rev-vdW-DF2//r²SCAN+rVV10 predicts that the reaction Mo(CO)5* + H2 → Mo(CO)4(H2)* + CO on amorphous Ta2O5 with 4.7 OH groups per square nanometer and the Mo(CO)5 adsorbate left when Mo(CO)6 reacts and CO leaves (in-plane cell area 1.27 nm²) (remark: not checked against measurements; one patch of a glass that a learned potential made; the ligand could probably leave far faster unaided; the reference surface relaxed to a lower form; the saddle may be that of another motion; the slab has a lower form) has a ΔE‡ relative to the separated reactants of 0.98 eV.
r²SCAN-D4//ωB97X-D3(BJ) gives the product complex of the gas-phase reaction Ti(N(CH3)2)4 + cyclo[NHSiH2NHSiH2] → Ti(cyclo[NSiH2NHSiH2])(N(CH3)2)3 + HN(CH3)2 (singlet; second reactant: a molecular model of a silazane ring of two Si; surface modeled: silicon nitride) (remark: not checked against measurements; a structure keeps a stray imaginary mode) a H − H(separated reactants) at 298 K of -63.5 kJ mol⁻¹.
optB88-vdW//rev-vdW-DF2 gives H2 on O-precovered Mo(110) (8.0 O/nm²) (slab cell with a surface area of 1.12 nm²) (remark: the same calculation in rev-vdW-DF2 missed its lab check on clean surfaces) an adsorption energy (negative values indicate binding) of -0.09 eV.
RPBE//rev-vdW-DF2 predicts that the reaction Ta(C2H5)I4* → TaI4* + C2H5* on Al-terminated Al3Ta(110) (remark: this method puts whole depositions too far uphill) has a ΔE of reaction with adsorbates at infinite separation of -1.29 eV.
HSE06 gives a vacancy of C next to a vacancy of Si in 3C-SiC [F-43m] (3C polytype, charge -1, spin 1/2, about Cs symmetry, nucleus: Si with 4 C at 1.83 to 1.91 Å, 1.83 Å from the atom with the most spin, mean of 2 alike) an atomic spin population (Voronoi partitioning) of 0.011 electrons, a l = 0 projected spin population in the atom's PAW sphere of -0.003 electrons, a p-orbital spin population in the atom's PAW sphere of -0.007 electrons and an atomic d spin population ρd (PAW sphere) of 0.011 electrons.
HSE06 + a hydrogenic model with r²SCAN's band mass gives interstitial Li in rutile SnO2 [P42/mnm] (remark: a lower state may be missing; the host's gap may be too narrow; this method missed its lab check) an E(1+/0) - E_VBM of 2.84 eV and an E_CBM - E(1+/0) of 0.03 eV.
transition-state theory on rev-vdW-DF2//r²SCAN+rVV10 gives the reaction [C6H5S]* + HfCl4 → Cl* + [C6H5S]HfCl3 at a full inhibitor layer of benzenethiol (bound by PhSH + NH2* → C6H5S* + NH3; 3.4 per nm²) on amorphous Si3N4 with 4.3 NH2 and 4.3 NH per nm² (1.16 nm² cell, gas at 10 Pa) (remark: not checked against measurements; its edge-sharing tetrahedra may be unusually reactive; one patch of a glass that a learned potential made; the slab has a lower form; with estimated vibrations) a log10 k_fwd (k_fwd in s⁻¹, adsorbed reactant) at 250 °C of -8.5.
ωB97M-V/SMD//B3LYP-D4 with 12 explicit outer waters plus a DLPNO-CCSD(T) correction found without them predicts that the acid ionization [Hf(C6H4O2)(OH)2(H2O)2](aq) ⇌ H⁺(aq) + [Hf(C6H4O2)(OH)3(H2O)]⁻(aq) (ligand, in any protonation state: catecholate) (remark: the same calculation in ωB97M-V/SMD missed its lab check; the method's mean absolute error on like measurements is 1.9 log units) has a pK_a at 25 °C of 6.1.
PBEsol + Landauer transport predicts that the L12 Al3Sc(111) / one sheet of graphene / L12 Al3Sc(111) junction (listed from the bottom up, matched at 3:16:3 surface cells, strained by up to 0.9%, each crystal's close-packed rows turned from the last one's by 30° then 30°, the two leads aligned, taking the sheet's zigzag rows) (remark: the same calculation in r2SCAN missed its lab check on sharp joins of pure metals; an idealized interface) has an ASR (area-specific resistance) of 22.5 fΩ m², a R̄ of 92.6 % and an area-normalized Landauer conductance of 0.04106 ×10¹⁵ S/m².
DD-RSH-CAM predicts that C on the Al site in ordered In0.125Al0.875N [Cm] (chemically ordered alloy, 4b site, 4 N neighbors, mean bond length 1.89 Å) (remark: this method missed its lab check on levels) has a spectral width of the emission at T = 300 K (h⁺ capture, initial q = 0) of 0.69 eV.
rev-vdW-DF2 gives Zr(NEt2)4 adsorbed on bare Cu(111) (molecular adsorbate, areal density 0.67 nm⁻²) (remark: the same calculation in r2SCAN+rVV10 missed its lab check) an E_ads (negative for stable adsorption) of -1.32 eV.
harmonic transition-state theory on rev-vdW-DF2 predicts that SiH3SiH2* → SiH3* + SiH2* on Co/Si-terminated CoSi(100) (remark: this method missed its lab check on barriers; the saddle has no imaginary mode on a rigid slab) has a log10 k_fwd (s⁻¹) at 200 °C of 8.9, a log10 k_fwd (s⁻¹) at 300 °C of 9.6, a log10 k_fwd (s⁻¹) at 400 °C of 10.1 and a log10 of the site-normalized backward rate constant in s⁻¹ at unit coverages, 300 °C of 11.9.